Computed values

As2Cu9S12Sb [I-42m] | r2SCAN | average phonon frequency 193 1/cm | Debye temperature from the first moment of the phonon density of states 370 K | width of the widest forbidden frequency range between phonon bands 69 1/cm | zero-point energy 35.9 meV per atom | specific heat c_v at 298 K 0.447 J g⁻¹ K⁻¹
YAgSe2 [P-421m] | r²SCAN + SOC | intrinsic S at T = 900 K (DOS scattering model) -245 uV/K
BaF5IPb2 [P4/nmm] | r2SCAN | volume per atom 20 Å³ per atom
B2InO6Y [R-3] | HSE06 | optical dielectric constant 3.18 | index of refraction (n) 1.78 | Δn 0.088 | reflectance in the transparent region below the gap 0.079 | electronic part of the polarisability (α_el) 11.2 Å³ per formula unit